Simulation summary

According to r²SCAN on r²SCAN+rVV10 geometries, an Al_Hf–V_O pair at the 180° domain wall lying in the (100) plane of the polar o-phase (Pca2₁) of Hf<sub>0.5</sub>Zr<sub>0.5</sub>O<sub>2</sub> (with the tetragonal pattern reversed and the polar layers in register, cations ordered in planes that alternate along c, charge +1, defect at (0, 0, 0) and (-0.25, -0.25, 0.25) of the non-polar parent's cell, 3-fold O site, one defect per 51 Å² of wall) (remark: not checked against measurements; the wall slides freely from some places; uncorrected for its images' field, which can attract the wall) has a binding energy to the wall (positive if they attract) of 0.701 eV.
According to LAK + Landauer transport, Ti in the Σ = 5 (210) symmetric tilt boundary of fcc Cu, tilt axis [001] (substituting for Cu, 7.0 solute atoms per nm²) (remark: the same calculation in r2SCAN missed its lab check on pure metals' clean boundaries; the solute changed the boundary's structure; may not be converged; the boundary changed form in its last relaxation) has a specific resistance added to the clean boundary's of 0.607 fΩ m², a specific resistance of 0.752 fΩ m², a mean electron reflection probability of 46.5 % and a Landauer conductance per area of 0.6177 ×10¹⁵ S/m².